DFT results

gas-phase elimination of an atomic chlorine anion from FeCl(CO)⁻ to leave Fe(CO) by ωB97M-V//ωB97X-D3(BJ) (remark: not checked against measurements; spin-contaminated; a ground state's spin is unsure) -> 0 K dissociation energy 2.81 eV
Pbcn-phase HfO$_{2}$ with Te substituting 6.25% of the cations, stress-free, one quasi-random Hf30Te2O64 cell by r2SCAN+rVV10 (remark: not checked against measurements) -> pseudocubic short-axis length 4.933 Å, intermediate pseudo-cubic cell parameter 5.218 Å, length of the longest pseudocubic cell edge 5.704 Å
magnesium–lutetium neutral-atom pair in isolation, lowest electronic state found, head-on collision, by centre-of-mass energy by scalar-relativistic ωB97M-V (remark: not checked against measurements) -> r$_{min}$ at 1000 eV 0.534 Å, r$_{min}$ at 3000 eV 0.3677 Å
aqueous cleavage of the Si-C bond of Si(OH)3-CH2Cl (a cluster model of a low-k film, as made or after a plasma) by water, 3 further explicit waters, in pure water, associative path by LC-ωPBE-D3(BJ)/SMD//B3LYP-D4 (remark: this method missed its lab check) -> ΔG‡ at 25 °C (maximum rise in G from the reactants or any prior minimum) 183.9 kJ/mol, base-10 logarithm of the per-bond Eyring rate (s⁻¹) in neat water at 25 °C -19.4